DFT results

Task: estimate the DFT-r2SCAN result for Si at the Mo/TiN coincidence phase boundary, (110) plane of Mo against the Ti-terminated (111) plane of TiN (most stable site, one solute atom per 0.98 nm², matched at 14:13 surface cells, rotated by 0.8°, TiN strained by 0.2% and -2.7%) (remark: an idealized interface, with no sites tried inside the TiN).
Answer: r<sub>min</sub>(Si–Mo) measured from the solute 2.65 Å, r<sub>min</sub>(Si–Ti) measured from the solute 2.72 Å, r<sub>min</sub>(Si–N) measured from the solute 3.58 Å, net atomic charge of the Si solute (Bader) -0.84 e, atomic magnetic moment of the Si solute, Hirshfeld partitioning 0.00 μB and Voronoi volume of the Si solute 15.9 Å^3